First-principles data

Ta (Im-3m, #229), free-standing [110] nanowire (d = 0.63 nm), 8 atoms per unit cell by PBEsol on rescaled r2SCAN geometries (remark: functionals differ widely on its moments; its moments gain little, and may vanish with more k-points) => largest atomic moment, m$_{max}$ 0.00 Bohr magnetons
Mo (Im-3m, #229), mode I cleavage on (100), cut across the 1.58 Å interlayer gap by r²SCAN (remark: r2SCAN probably overstates the clean faces' magnetism) => largest local moment μ$_{max}$ for a cleavage gap opened by 2.6 Å without relaxation 0.80 Bohr magnetons, largest local moment μ$_{max}$ for a cleavage gap opened by 3.6 Å without relaxation 0.84 Bohr magnetons, largest site magnetic moment with the two halves moved rigidly far apart 0.84 Bohr magnetons
Rh (Fm-3m, #225), cleavage fracture on a (111) plane decorated with Be_Rh substitutional defects, 4.0 Be atoms/nm² (1 per 4 primitive surface cells), charge-neutral supercell, cleaved between atomic layers 2.19 Å apart by r²SCAN => largest local moment μ$_{max}$ for a cleavage gap opened by 2.2 Å without relaxation 0.38 Bohr magnetons, largest site magnetic moment with the two halves moved rigidly far apart 0.37 Bohr magnetons
Co (Fm-3m, #225), free-standing [100] nanowire (d = 0.73 nm), 14 atoms per unit cell by RPBE on rescaled PBEsol geometries => largest atomic moment, m$_{max}$ 1.98 Bohr magnetons, lowest site magnetic moment (largest moment taken as positive) 1.68 Bohr magnetons, Σμ_i over all atoms in the 14-atom cell 25.41 Bohr magnetons